At the RPBE on rescaled r2SCAN geometries level, one additional H atom incorporated in an amorphous Ti₄₂Si₈N₅₀ matrix (single structural model, most stable position, neighboring titanium atoms at 1.91, 1.94 and 2.16 Å, no zero-point correction) (remark: not checked against measurements; a learned potential made the glass) shows an energy of solution per solute atom at the most favorable site with respect to gas-phase H₂ of -0.51 eV.

According to r2SCAN, t-Hf₀.₅Zr₀.₅O₂:Ga (P42/nmc) with 6.25% Ga on the cation sublattice and 1.56% charge-compensating V_O on the O sublattice (in-plane lattice fixed to the polar phase's (111) plane at +1% biaxial strain, most stable orientation of this phase, one Hf₁₅Zr₁₅Ga₂O₆₃ special quasirandom structure) (remark: not checked against measurements; the tetragonal cell is distorted, and is tetragonal only on average) has a shortest lattice parameter of the pseudocubic cell of 5.077 Å, a pseudocubic lattice parameter bpc, with apc ≤ bpc ≤ cpc of 5.088 Å and a largest pseudocubic lattice parameter of 5.218 Å.

At the ωB97M-V/SMD//B3LYP-D4 with 12 explicit outer waters plus a DLPNO-CCSD(T) correction found without them level, the aqueous acid–base equilibrium [ZnCl₂(H₂O)₂] ⇌ H⁺ + [ZnCl₂(OH)(H₂O)]⁻ (remark: the same calculation in ωB97M-V/SMD missed its lab check; the method's mean absolute error on like measurements is 1.9 log units) shows a pKa (25 °C) of 9.7.

According to harmonic transition-state theory on RPBE//rev-vdW-DF2, the reaction MoOCl3* → MoCl3* + O* on Mo(110) (remark: it probably has a faster way to split; further bonds break past the saddle) has a log10 kf(200 °C) in s⁻¹ of 7.8, a log10 kf(300 °C) in s⁻¹ of 8.6, a log10 kf(400 °C) in s⁻¹ of 9.2, a log10 of the reverse rate constant in s⁻¹ at 300 °C, per site at unit coverages of 6.7 and a log10 of the probability of reaction per surface impingement from the gas at 300 °C of 0.0.

At the HSE06 on r2SCAN geometries level, an O atom (bonded to 1 In and 3 Zn; 3.89 Å from the defect) at interstitial H (charge +1; as a hydroxyl; nearest metals Zn at 2.3 Å, In at 2.6 Å, In at 2.8 Å, Ga at 2.8 Å and Zn at 3.3 Å) in amorphous In-Ga-Zn oxide (In:Ga:Zn = 1:1:2) (remark: such values missed their lab check; a learned potential made the glass) shows a ¹⁷O quadrupole coupling constant (C_Q) of 4.29 MHz.

According to r2SCAN+rVV10, BCl₃ on the fully Si–Cl terminated Si(111) surface (associative (non-dissociative) adsorption at 0.87 nm⁻²) has a net atoms-in-molecules (Bader) charge on the adsorbate of 0.01 e and an E_vac(after adsorption) − E_vac(before adsorption) of 0.00 eV.

According to r2SCAN+rVV10, the reaction aniline → NHPh* + H* (dissociative adsorption) on Ru(0001) clean surface (1.01 nm² surface cell) has a d(H–N) at the TS (bond cleaved) of 1.45 Å and a lower bound on the magnitude of the imaginary frequency at the transition state of 1335 cm-1.

According to transition-state theory on rev-vdW-DF2//r2SCAN+rVV10, the etch step (*O)3SiCl + Cl2(g) → (*O)2SiCl2 + *OCl (Cl2 breaking the Si-O back bond) on α-cristobalite SiO₂(101) surface with 4.9 single silanols/nm² (1.63 nm² surface cell) (remark: r2SCAN+rVV10 missed its lab check on barriers; a lower path may exist) has a decadic logarithm of the barrier-crossing frequency per vacant site in s⁻¹ from the gas at 1 Torr and 25 °C of -39.1, a decadic logarithm of the barrier-crossing frequency per vacant site in s⁻¹ from the gas at 1 Torr and 250 °C of -21.6, a decadic logarithm of the barrier-crossing frequency per vacant site in s⁻¹ from the gas at 1 Torr and 600 °C of -12.1, a log10(k/s⁻¹) for barrier crossing from the adsorbed state at 25 °C of -34.6, a log10(k/s⁻¹) for barrier crossing from the adsorbed state at 250 °C of -14.9 and a log10(k/s⁻¹) for barrier crossing from the adsorbed state at 600 °C of -4.4.

According to PBEsol, Sn on C's site in 4H-SiC in P63mc (4H polytype, hexagonal (h) C site, charge +1, 1 unpaired electron) (remark: rough, as its electronic state depends on the k-points; sensitive to a small gap between the defect's levels) has a spring constant for stretching between tin and the closest silicon atom of 16.5 eV/Å², a k_stretch(Sn–Si) for the 2nd closest Si atom to Sn of 14.7 eV/Å² and a Sn–Si bond-stretching force constant k (3rd–4th closest Si atoms) of 13.8 eV/Å².

At the rev-vdW-DF2 level, *CHCHCH₂O → *CCHCH₂O + *H over Co(0001) shows a breaking C-H bond distance at the TS of 1.58 Å, an abs(ν_imag) at the TS, rigid slab of 742 cm-1, a net Bader charge of the adsorbate at the transition state of -1.08 e and an E_ZPE(TS) − E_ZPE(IS) of -0.11 eV.

According to CCSD(T)//ωB97X-D3(BJ), the CF₃O⁻ + CF₃⁺ ion-pair channel of gas-phase CF₃OCF₃ under electron impact (parent molecule: bis(trifluoromethyl) ether) (remark: not checked against measurements) has a 0 K thermochemical limit for the reaction of 9.14 eV.

According to r2SCAN ΔSCF on r2SCAN+rVV10 geometries, a surface Hf atom (bonded to 4 F and 4 O; 2.2 Å below the adsorbate-free surface's top heavy atom) beside reacted AlMe3 (split into CH3Al (on F) and C2H6 (with no bond to the surface)) on fluorinated monoclinic HfO2(-111), with 18.3 F per nm² (coverage 0.76 per nm²) (remark: its lab check passed, but had no case like this; the surface is metastable, as it has a lower form; its calibration, in a metal, may not carry over; other products may be lower; less sure, as electrons probably drifted into a level that the hole pulls down; less sure for a transition metal in a compound) has a binding energy Eb of the hafnium 4f7/2 level with respect to the vacuum level of the surface without adsorbates (calibrated to one measured line) of 24.87 eV.

According to r2SCAN+rVV10, a short-circuited W(110)/Hf₀.₅Zr₀.₅O₂(001)/W(110) capacitor with a polar Pca2_1 film (8 cation planes thick, ordered alloy, at +2% biaxial strain, bcc W strained to fit the film, abrupt single-domain model, polarization counted from cubic fluorite, planes counted from the interface that the polarization points away from) (remark: not checked against measurements) has an average Bader charge of the cations in cation plane 1 of 2.43 e, an average Bader charge of the cations in cation plane 2 of 2.67 e, an average Bader charge of the cations in cation plane 3 of 2.67 e, an average Bader charge of the cations in cation plane 4 of 2.67 e, an average Bader charge of the cations in cation plane 5 of 2.67 e and an average Bader charge of the cations in cation plane 6 of 2.67 e.

According to LDA, B-doped wurtzite AlN with B on 8.33% of cation sites ((0001) thin film under +1% biaxial strain, one quasirandom Al₄₄B₄N₄₈ supercell, monodomain state) (remark: not checked against measurements) has an elastic stiffness constant C11 of 394 GPa, an elastic stiffness constant C12 of 133 GPa, an elastic stiffness constant C13 of 117 GPa, an elastic stiffness constant C33 of 355 GPa and an elastic stiffness constant C44 of 125 GPa.

At the ωB97M-V//ωB97X-D3(BJ) level, gaseous TaF5(thf) (name: pentafluoro(tetrahydrofuran)tantalum) shows a tantalum 5d content of the orbital containing the added electron in the relaxed negative ion of 73 %, a fluorine 2p content of the orbital containing the added electron in the relaxed negative ion of 18 %, a share of the attached electron's orbital in the relaxed anion not accounted for by the isolated atoms' occupied shells of 10 % and an RMS orbital radius of the additional electron in the relaxed negative ion of 1.4 Å.

At the r2SCAN+rVV10 level, a slab model of the orthorhombic Pca21 Hf₀.₅Zr₀.₅O₂ (010) surface (free-standing, 6 cation layers) (peroxo species formed by adding 2 O to each surface of a 27 Å² cell, c-axis polarization, Hf and Zr occupying alternate cation planes) (remark: not checked against measurements) shows an ECN of cation layer 1 from each surface, averaged over the two sides of 6.5, an ECN of cation layer 2 from each surface, averaged over the two sides of 6.7 and an ECN of cation layer 3 from each surface, averaged over the two sides of 6.8.

According to r2SCAN+rVV10, a loss peak (mostly the N-H stretch of weakly hydrogen-bonded NH2 bonded to Hf and Si) in the infrared difference spectrum (after less before, reacting groups only, field normal to the surface, 20 cm-1 line width) of the step N-HfCl3* + NH3 → N-HfCl2(NH2)* + HCl (earlier: HfCl4 binds at N-H and loses Cl as HCl) on β-Si₃N₄(0001) functionalized with NH₂ at 6.0/nm² and NH at 6.0/nm² (cell area 1.5 nm²) (remark: such values missed their lab check in r2SCAN+rVV10; the product may have lower forms) has a harmonic frequency of 3320 cm-1.

According to HSE06 (partly with r2SCAN force constants) + T-matrix and Boltzmann transport, Nb_Ga in zinc-blende gallium arsenide (charge q = 0, 2S = 2, n_def = 1×10²⁰ cm⁻³) (remark: the same calculation in r2SCAN missed its lab check; leaves out scattering by the defect's spin or reorientation; from a small supercell, whose images affect the defect strongly) has an average phonon-defect scattering rate at 0.5 THz due to force-constant changes only of 0.028 ns⁻¹, an average phonon-defect scattering rate at 1 THz due to force-constant changes only of 0.55 ns⁻¹, an average phonon-defect scattering rate at 1.5 THz due to force-constant changes only of 4.3 ns⁻¹, an average phonon-defect scattering rate at 2 THz due to force-constant changes only of 39 ns⁻¹, an average phonon-defect scattering rate at 3 THz due to force-constant changes only of 26 ns⁻¹ and an average phonon-defect scattering rate at 4 THz due to force-constant changes only of 2.1 ns⁻¹.

According to scalar-relativistic r2SCAN, a neutral Ne atom interacting with a neutral Se atom in vacuum (lowest electronic state obtained, classical binary collision, repulsive part of the potential only, energy in the centre-of-mass frame) (remark: not checked against measurements) has a diffusion cross section at 100 eV of 2.75 Å², a diffusion cross section at 300 eV of 1.67 Å², a diffusion cross section at 1000 eV of 0.808 Å² and a diffusion cross section at 3000 eV of 0.365 Å².

According to r2SCAN, an O atom (bonded to 1 In, 1 Ga and 1 Zn; 3.03 Å from the defect) at interstitial H (charge -1; as H on metal; nearest metals In at 1.8 Å, Zn at 2.7 Å, Zn at 2.7 Å, Ga at 2.9 Å and Ga at 3.3 Å) in low-density a-InGaZnO₄ model with ρ = 5.24 g·cm⁻³ (remark: not checked against measurements; a learned potential made the glass; usually not the lowest form at this charge; without the cell's charged background, about 0.2 eV higher per unit of positive charge; with the core hole its sign may differ) has an initial-state O 1s core-level binding energy shift relative to the O average in the defect-free film of -0.06 eV and an initial-state ΔBE(O 1s) vs. the same atom without the defect of -0.07 eV.

At the HSE06 level, Pᵢ in 2H-tungsten disulfide (remark: a lower state may be missing; this method missed its lab check on levels) shows a 0–0 transition energy for electron capture starting from charge state 0 of 1.44 eV, a structural relaxation energy after a defect of charge 0 captures an electron of 0.08 eV, a mean energy of the phonons coupled to electron capture by a center of charge 0 of 40 meV, a lower-bound estimate of the Huang–Rhys parameter S for electron trapping in charge state 0 of 2.0, a classical ΔEb for nonradiative electron capture at charge 0 of 5.94 eV and an Eem (radiative e⁻ capture, initial charge 0) of 1.36 eV.

According to scalar-relativistic CCSD(T), a neutral P atom interacting with a neutral Cd atom in vacuum (lowest electronic state found, relative to the separated-atom limit) (remark: not checked against measurements) has an interaction potential at an internuclear distance of 0.25 Å of 7756.9 eV, an interaction potential at an internuclear distance of 0.3 Å of 5159.9 eV, an interaction potential at an internuclear distance of 0.35 Å of 3587.6 eV, an interaction potential at an internuclear distance of 0.4 Å of 2517.3 eV, an interaction potential at an internuclear distance of 0.45 Å of 1807.3 eV and an interaction potential at an internuclear distance of 0.5 Å of 1332.6 eV.

At the PBEsol ΔSCF on r2SCAN+rVV10 geometries level, a surface Si atom (bonded to H, Si and Ge, and to F of the adsorbate; level with the adsorbate-free surface's top heavy atom) beside reacted NF3 (split into F2N (on Ge) and F (on Si)) on Si0.5Ge0.5(100)-(2×1), with one H on each dimer atom (coverage 0.82 per nm²) (remark: one random arrangement of the alloy; other products may be lower) shows a binding energy Eb of the silicon 2p3/2 level with respect to the vacuum level of the surface without adsorbates (calibrated to one measured line) of 105.24 eV and a Si 2p3/2 core-level shift with respect to the substrate line of 1.15 eV.

At the ωB97M-V without VV10//ωB97X-D3(BJ) level, gaseous GaCl2(dmp) (name: dichloro(3-dimethylaminopropyl)gallium) (remark: not checked against measurements) shows an average static electronic dipole polarizability of 18.1 Å^3.